Calculated properties

When Mg₂CoZn₃ (No. 166) is calculated with HISS, the single-crystal elastic constant C33 is 193.2 GPa, the single-crystal elastic constant C44 is 57.97 GPa, the isotropic Poisson ratio (VRH) is 0.260, the longitudinal wave speed c_L in a polycrystal is 5.346 km s⁻¹, the transverse sound velocity v_t of the polycrystalline aggregate is 3.046 km s⁻¹ and the elastic Debye temperature θ_D is 408.7 K.
When Sr₂Ag₃In (No. 8) is calculated with HSE, the mean atomic volume is 27.5 A^3/atom.
We ran evGW0@r2SCAN on Zn₂AlGa₃O₈ (No. 166) and found that its computed direct band gap is 5.589 eV.
We ran SevenNet-l3i5+D3(BJ) (machine-learned potential) on KSnFI2 (P21/m) (+3% biaxial strain in the (001) plane) (remark: doubtful: it relaxed to a cell whose proportions differ from the given one's by over 8%; without LO-TO splitting) and found that its highest optical phonon frequency at Γ is 327 cm-1.